Calculated properties

orthorhombic Ca$_2$ZrO$_4$(010) (space group Pbam, no. 55), 4.9 Å slab
functional: HSEsol
calculated electronic band gap: 4.58 eV

tetragonal Hf$_4$CuP(101) (space group P4/mcc, no. 124), 6.0 Å slab
functional: BEEF-vdW
calculated electronic band gap: 0.00 eV

eta-AuSn4 (space group Ccce)
functional: r2SCAN
calculated electronic band gap: 0.00 eV

tetragonal Mg$_3$Au$_4$Zn(110) (space group P4/mmm, no. 123), 11.5 Å slab
functional: r2SCAN
calculated electronic band gap: 0.00 eV

In2Sb2Se3Te3 (space group P1)
functional: r²SCAN+D3(BJ)
calculated electronic band gap: 0.00 eV

rhombohedral Mg$_2$GaAl$_3$O$_8$ (space group R3m, no. 160)
functional: PBEsol
calculated electronic band gap: 3.46 eV

trigonal nickel(II) selenide (NiSe) (space group P$\bar{3}$m1, no. 164)
functional: HSE06
calculated electronic band gap: 0.00 eV

triclinic SnGeTeS$_3$ (space group P1, no. 1)
functional: HSE06
calculated electronic band gap: 2.60 eV

trigonal LiBaAlF$_6$(11$\bar{2}$0) (space group P312, no. 149), 5.1 Å slab
functional: HSE06
calculated electronic band gap: 8.16 eV

monoclinic BTO (BaTiO$_3$) (space group P2$_1$/m, no. 11), (001)-oriented surface, 12.6 Å slab
functional: HISS
calculated electronic band gap: 5.87 eV
measured: bulk BaTiO3 (P4mm): band gap 3.1 eV (single crystal)

BaAu (space group Pnma), (100) surface, 12.4 Å film
functional: rMS-RPBEl
calculated electronic band gap: 0.00 eV

orthorhombic YAsO(100) (space group Imm2, no. 44), 5.9 Å slab
functional: LDA
calculated electronic band gap: 0.00 eV

Al2Ga3N3As2 (space group C2)
functional: PBEsol
calculated electronic band gap: 0.91 eV

tetragonal Ta$_3$VW$_4$(110) (space group P4/mmm, no. 123), 9.0 Å slab
functional: r²SCAN+D3(BJ)-ATM+SOC
calculated electronic band gap: 0.00 eV

HfOsAs (space group P-62m)
functional: HSE06
calculated electronic band gap: 0.00 eV
measured: band gap 0 eV (C22 (Fe2P type), a metal, no gap)

hexagonal Y$_3$NiCu$_2$Al$_3$(10$\bar{1}$0) (space group P$\bar{6}$2m, no. 189), 18.0 Å slab
functional: PBEsol
calculated electronic band gap: 0.00 eV